Simulation summary

compound, system, method, result
gaseous GeMe3(hfac), hfac: hexafluoroacetylacetonato, PBE0-D3(BJ), "shortest Ge-C bond length (center to ligand) 1.926 Å; longest Ge-C bond length, centre to ligand 1.937 Å; shortest Ge-O bond length (center to ligand) 1.869 Å; longest Ge-O bond length, centre to ligand 3.015 Å; IAO partial charge of the central Ge atom 1.22 e; QTAIM charge on the central Ge 1.80 e"
gaseous GeMe3(dmp), dmp: 3-dimethylaminopropyl, PBE0-D3(BJ), "shortest Ge-C bond length (center to ligand) 1.953 Å; longest Ge-C bond length, centre to ligand 1.963 Å; Ge-N bond distance, center to ligand 3.880 Å; IAO partial charge of the central Ge atom 1.00 e; QTAIM charge on the central Ge 1.60 e"